Computed values

We ran TASK on Ni3Ag2Al [C2/m] and found that its electronic DOS in a window of about ±0.2 eV centered on the Fermi energy is 0.428 states/eV per atom.
When ordered Hf₀.₂₅Zr₀.₇₅N [C2/m] (-1.5% uniaxial strain along [100]) is calculated with DFT (LDA), the electronic DOS in a window of about ±0.2 eV centered on the Fermi energy is 0.313 states/eV per atom.
When Mn₂Np [Fd3̄m] is calculated with SOGGA11, the electronic DOS in a window of about ±0.2 eV centered on the Fermi energy is 2.803 states/eV per atom, the spin polarisation of the electronic states near the Fermi level is -3.43 % and the largest on-site spin moment is 0.542 Bohr magnetons. Measurements on Mn2Np (Laves phase, Fd-3m) find an ordered moment of 0.3 μB (polycrystal, for Np, 5 K, approximate, in applied field, neutron diffraction).
We ran BLYP on Pt₂Zr₃Si₄ [C2/m] (+1.5% biaxial strain in the (010) plane) and found that its electronic DOS in a window of about ±0.2 eV centered on the Fermi energy is 0.334 states/eV per atom, its strain energy is 4.380 meV per atom and its average in-plane stress (σxx + σyy)/2 (tensile > 0) is 2.500 GPa.
When Al₅CuAgCo [P3m1] is calculated with OFR2, the electronic DOS in a window of about ±0.2 eV centered on the Fermi energy is 0.312 states/eV per atom.
We ran r2SCAN+SOC on CuPtSr₂ [P6₃/mmc] (-1.5% biaxial strain in the (0001) plane) and found that its electronic DOS in a window of about ±0.2 eV centered on the Fermi energy is 0.682 states/eV per atom, its strain energy is 4.943 meV per atom and its average in-plane stress (σxx + σyy)/2 (tensile > 0) is -1.635 GPa.
When Zn₂MgBa [R3m] is calculated with DFT-PBEsol, the electronic DOS in a window of about ±0.2 eV centered on the Fermi energy is 0.747 states/eV per atom and the mean Fermi speed is 3.893 10⁵ m/s.
We ran DFT-r2SCAN on W [Fd3̄m] (+0.75% biaxial strain in the (001) plane) and found that its electronic DOS in a window of about ±0.2 eV centered on the Fermi energy is 1.351 states/eV per atom, its strain energy is 0.700 meV per atom and its average in-plane stress (σxx + σyy)/2 (tensile > 0) is 1.068 GPa.
We ran LAK on Mo₃Ta₂V₂ [C2/m] and found that its electronic DOS in a window of about ±0.2 eV centered on the Fermi energy is 0.709 states/eV per atom.
When In4Sn3 [R-3m] is calculated with DFT-PBEsol, the electronic DOS in a window of about ±0.2 eV centered on the Fermi energy is 0.545 states/eV per atom.
We ran DFT-PBEsol on In₂CuCoNi₂ [P3m1] and found that its electronic DOS in a window of about ±0.2 eV centered on the Fermi energy is 0.647 states/eV per atom, its spin polarisation of the electronic states near the Fermi level is -8.55 % and its largest on-site spin moment is 0.666 Bohr magnetons.
When Ru₅Co₃Ni₂ [Amm2] (Amm2 order with 50% unlike pairs) is calculated with DFT-PBEsol, the electronic DOS in a window of about ±0.2 eV centered on the Fermi energy is 1.379 states/eV per atom, the spin polarisation of the electronic states near the Fermi level is -5.87 %, the largest on-site spin moment is 0.837 Bohr magnetons and the total energy with respect to the Amm2 configuration with 60% unlike-atom pairs is 10.24 meV per atom.
When AlB₄Sb₃As₂ [R3m] is calculated with DFT-PBEsol (remark: doubtful: the cell's symmetry or starting geometry may have kept it from a lower structure), the electronic DOS in a window of about ±0.2 eV centered on the Fermi energy is 0.278 states/eV per atom.
When Cr3Si-type Nb₃Sb is calculated with LAK (remark: doubtful: the average over energy may be far from the value at the Fermi level itself, and can even change the other way), the electronic DOS in a window of about ±0.2 eV centered on the Fermi energy is 0.414 states/eV per atom.
When Pt₂BaGe [P6₃/mmc] is calculated with DFT-HSE06, the electronic DOS in a window of about ±0.2 eV centered on the Fermi energy is 0.409 states/eV per atom.
When L12 Ni₃Pt is calculated with DFT-PBEsol, the electronic DOS in a window of about ±0.2 eV centered on the Fermi energy is 1.577 states/eV per atom, the mean Fermi speed is 2.632 10⁵ m/s, the spin polarisation of the electronic states near the Fermi level is -65.32 % and the largest on-site spin moment is 0.747 Bohr magnetons.